DFT results

Formula & Symmetry & Case & Method & Remark & Formation energy [eV] \\
\hline
HfNbCN & R3m, rhombohedral & neutral V$_\text{N}$, 28-atom cell, from the pure elements & LAK & doubtful: it includes the strain energy of another functional's geometry & 2.54 \\
CoBi & P63/mmc & neutral Co vacancy, 32-atom cell, Co-rich & PET-OMat-S (machine-learned potential) & - & -0.42 \\
PbO-type iron monotelluride & - & neutral V$_\text{Fe}$, 32-atom cell, Te-rich & rVV10 & - & 0.61 \\
CaHg & Cmmm, orthorhombic & neutral Ca$_\text{Hg}$, under +1% of biaxial strain in the (110) plane, 32-atom cell, Hg-rich & PBE+D3(BJ) & doubtful: it includes the strain energy of another functional's geometry & 2.77 \\
Pt2Al3 & P-3m1 & neutral Al vacancy (6-fold site), 45-atom cell, Al-rich & r2SCAN+D3(BJ) & doubtful: it includes the strain energy of another functional's geometry & 2.61 \\
ScNbC$_2$ & R-3m, rhombohedral & neutral Sc$_\text{Nb}$, 28-atom cell, from the pure elements & MACE-MPA-0 (machine-learned potential) & - & 0.77 \\
In$_2$GaAl$_2$P$_5$ & Cm, monoclinic & neutral V$_\text{P}$ (site 1 of 5), 30-atom cell, from the pure elements & PBEsol & - & 2.36 \\
Ga5AlP6 & Pm & neutral Ga interstitial, 24-atom cell, from the pure elements & PBE & doubtful: it includes the strain energy of another functional's geometry & 4.06 \\
W2Mo2S7Te & P3m1 & neutral Mo-on-W antisite (next to 6 S), 36-atom cell, from the pure elements & optB88-vdW & doubtful: it includes the strain energy of another functional's geometry & -0.14 \\
MgZn$_5$O$_6$ & P3m1, trigonal & neutral O$_\text{i}$, 36-atom cell, from the pure elements & r²SCAN & - & 1.67 \\
SiGe & Cm, monoclinic & neutral V$_\text{Ge}$ (site 1 of 5), 30-atom cell, Ge-rich & PBEsol & - & 2.84 \\
Al$_4$SnO$_8$ & C2/m, monoclinic & neutral V$_\text{Al}$ (4-fold site), 39-atom cell, from the pure elements & r2SCAN+D3(BJ) & - & 13.11 \\